First-principles data

Mg2SnGeP4 (I-42m)
functional: r²SCAN
magnetization M: 0.00 μB per atom

Ca2SF2 (#164)
functional: r²SCAN
magnetization M: 0.00 μB per atom

CaSnO3 (Cmcm)
functional: r²SCAN
magnetization M: 0.00 μB per atom

RbAu3Se2 (#164)
functional: r2SCAN+rVV10
magnetization M: 0.00 μB per atom

PtCuInSn (P3m1)
functional: GGA-PBEsol
magnetization M: 0.00 μB per atom

Sb2OS2 (antimony oxysulfide) (#14)
functional: r2SCAN+D4
magnetization M: 0.00 μB per atom

ZnP2S4 (Cc)
functional: r²SCAN
magnetization M: 0.00 μB per atom

RbClF (#139)
functional: r²SCAN
magnetization M: 0.00 μB per atom

ZnIn2Se4 (P21/m)
functional: HSE06+D3
magnetization M: 0.00 μB per atom

K3GeO3(NH2) (#2)
functional: r²SCAN
magnetization M: 0.00 μB per atom

SrMg2F6 (P-31m)
functional: r²SCAN
magnetization M: 0.00 μB per atom

KZn2ScTe4 (#164)
functional: r²SCAN
magnetization M: 0.00 μB per atom

perovskite ErScO3
functional: r²SCAN
remark: 4f moments left out
magnetization M: 0.00 μB per atom

TlInSn2S4 (#12)
functional: r2SCAN+rVV10
magnetization M: 0.00 μB per atom

ZnBe2S3 (#36)
functional: r²SCAN
magnetization M: 0.00 μB per atom

WPdP8 (P-31c)
functional: r²SCAN
magnetization M: 0.00 μB per atom